| formula | space group | functional | electric field gradient Vzz at Pt [×10²¹ V/m²] | ηQ(Pt) | electric field gradient Vzz at Au [×10²¹ V/m²] | ηQ(Au) | Au NQCC (absolute value) [MHz] | highest nuclear quadrupole resonance frequency of gold [MHz] |
|---|---|---|---|---|---|---|---|---|
| Pt₂AuIn | I4/mmm | r2SCAN meta-GGA | 12.7 | 0.00 | -11.8 | 0.00 | 156 | 77.8 |